Simulation summary

orthorhombic Zn₄Au₅Ti (Pmmm); r2SCAN; mean Bader charge (Ti) 1.44 e; mean Bader charge (Au) -0.77 e; mean Bader charge (Zn) 0.60 e
monoclinic CdSrB₂O₅ (C2/c); r2SCAN shifted to the HSE06 gap; refractive index at 589 nm (at 47° from c) 1.74; refractive index at 589 nm (along b) 1.74; refractive index at 589 nm (at 37° from a) 1.76
Zr3NiBi (P21/m); r2SCAN; absorption of a small sphere in water (400 to 700 nm) 14 μm²/μm³; absorption of a small sphere in water (700 to 1350 nm) 5.8 μm²/μm³
monoclinic In₇Pd₄Sr₃ (C2/m); r2SCAN; states at the Fermi level 0.37 per eV per atom
monoclinic ScBi₂Na₃O₆ (C2/m); HSE06; calculated least direct gap 2.72 eV; calculated band gap with spin-orbit coupling 2.39 eV; calculated least direct gap with spin-orbit coupling 2.39 eV
tetragonal Al₃Au₄Sr₂Ge (P4̄m2); r2SCAN; mean Bader charge (Sr) 1.42 e; mean Bader charge (Au) -1.88 e; mean Bader charge (Al) 1.56 e; mean Bader charge (Ge) 0.00 e
orthorhombic CdPdCa (Pnma); r2SCAN; interband ε2 (3 eV) 7.1; interband ε2 (5 eV) 3.1
monoclinic Cu₂Ni (Cm); r2SCAN; plasma frequency 5.54 eV; rms Fermi velocity 4.91 ×10⁵ m/s; resistivity times mean free path 8.57 ×10⁻¹⁶ Ω m²; lowest plasma frequency 5.09 eV; highest plasma frequency 6.09 eV; resistivity times mean free path along best axis 6.63 ×10⁻¹⁶ Ω m²
tetragonal VYbLi₂F₈ (I4̄); r2SCAN+U; net magnetic moment 0.08 μB per atom
monoclinic Mg₂Sr₃As₄ (C2/m); r2SCAN+rVV10; elastic constant (C44) 34.4 GPa; elastic constant (C55) 32.2 GPa; elastic constant (C66) 28.0 GPa; elastic constant (C15) 1.7 GPa; elastic constant (C25) -4.8 GPa; elastic constant (C35) 9.2 GPa
monoclinic C₁₁H₁₂O₇S (P2₁/m); r2SCAN+rVV10 shifted to the HSE06 gap; refractive index at long wavelengths 1.71; electronic permittivity 2.94; refractive index at 589 nm 1.75; birefringence at long wavelengths 0.326; birefringence at 589 nm 0.363; Abbe number 27
rhombohedral Ag₆SbF₁₂ (R3̄); HSE06; calculated gap of one spin 2.59 eV
Ti4NbRu3 (Pmmm); r2SCAN; volume 15.1 Å³ per atom
monoclinic PuCu₃Cs₂Cl₁₂ (C2/m); r2SCAN+U+rVV10; magnetisation 0.11 T
tetragonal MnZn₂CuS₄ (I4̄2m); r2SCAN; log moment slope with log volume 0.52; hydrostatic bulk modulus 74.9 GPa
monoclinic Sc₂CeCs₂Se₆ (C2/m); r2SCAN+rVV10 shifted to the HSE06 gap; refractive index at 589 nm (perpendicular to the ab plane) 2.36; refractive index at 589 nm (along b) 2.84; refractive index at 589 nm (along a) 2.85
tetragonal Zn₂Au₄ZrY (P4/mmm); r2SCAN; absorption of a small sphere in water (400 to 700 nm) 22 μm²/μm³; absorption of a small sphere in water (700 to 1350 nm) 5.7 μm²/μm³
monoclinic Nb₁₃AgO₃₃ (C2); r2SCAN; electrons per atom (filled shells, Ag 4d) 9.9; band centre from the valence band top (filled shells, Ag 4d) -1.52 eV; electrons per atom (filled shells, Nb 4d) 2.5; band centre from the valence band top (filled shells, Nb 4d) -4.13 eV; electrons per atom (filled shells, O 2p) 4.8; band centre from the valence band top (filled shells, O 2p) -2.87 eV
YCo6Si6 (P6/mmm); r2SCAN; volume 12.1 Å³ per atom
tetragonal Al₂GeSe (I4̄2d); r2SCAN; field gradient Vzz (Al) -4.89 ×10²¹ V/m²; field gradient's asymmetry (Al) 0.47; quadrupole coupling size (Al) 17.3 MHz; highest NQR line (Al) 4.99 MHz; field gradient Vzz (Ge) -0.64 ×10²¹ V/m²; field gradient's asymmetry (Ge) 0.00
monoclinic V₅KS₈ (Cm); r2SCAN; volume 18.3 Å³ per atom
rhombohedral Ba₂TiO₆Te (R3); r2SCAN; electron mass (in the ab plane) 1.8 m_e; electron mass (along c) 1.9 m_e
BaBi2 (C2/m); r2SCAN+rVV10; interband ε2 (3 eV) 10; interband ε2 (5 eV) 6.1
ZnGa (C2/m); r2SCAN; nearest neighbours (Ga–Ga) 2.60 Å; nearest neighbours (Zn–Ga) 2.61 Å